rhombohedral MoSeTe (R3m, rhombohedral)
functional: PBE+D3(BJ)
formation energy: -0.46 eV per atom

tetragonal GdY₂O₄Cl (P4/mmm, tetragonal), at 3 gigapascals
functional: SevenNet-l3i5 (machine-learned potential)
volume: 16.9 Å³ per atom

hexagonal HfRu₃AlN₃ (P6̄m2, hexagonal)
functional: rVV10
density of states within about 0.4 eV of the Fermi level: 0.512 states/eV per atom

trigonal SnSi₇C₄Ge₄ (P3m1, trigonal)
functional: PBE
density of states within about 0.4 eV of the Fermi level: 0.279 states/eV per atom

monoclinic CuSbBr₂I₂ (P2/m, monoclinic), at 1.5 gigapascals
functional: HSE06
theoretical band gap: 1.19 eV

β-Si₃N₄, [11̄00] axis strained uniaxially by -2.4%
functional: PBEsol
lattice constant c: 2.920 Å
density: 3.211 g/cm³
mean distance to the nearest neighbour: 1.729 Å
shortest distance from Si to its first shell of neighbours: 1.721 Å
longest distance from Si to its first shell of neighbours: 1.741 Å
mean transverse strain: 0.681 %
expt.: unstrained Si3N4 (β (hP14), P63/m): a = 7.608, c = 2.911 Å; unstrained Si3N4 (β, P63/m): density = 3.187 g/cm³ (calculated from lattice constants)

hexagonal SbVTe₄ (P6̄m2, hexagonal)
functional: PBE+D3(BJ)
formation energy: -0.07 eV per atom

cubic V₃Fe (Fm3̄m, cubic), lattice fixed to that of V₃Mo
functional: SevenNet-0 (machine-learned potential)
lowest optical phonon at the zone centre (negative if imaginary): -83.84 cm⁻¹

monoclinic Cd₃ZnSSe₃ (Cm, monoclinic)
functional: PBE
theoretical band gap: 0.54 eV

monoclinic In₃Se₂S (Cm, monoclinic), +1.5% (001) biaxial strain
functional: SevenNet-0+D3(BJ) (machine-learned potential)
volume: 29.1 Å³ per atom

tetragonal AlVSi₂S₂ (P4mm, tetragonal)
functional: revTPSS
density of states within about 0.2 eV of the Fermi level: 0.586 states/eV per atom

orthorhombic Li₂TaNbO₆ (Amm2, orthorhombic)
functional: SevenNet-0 (machine-learned potential)
bulk modulus: 64 GPa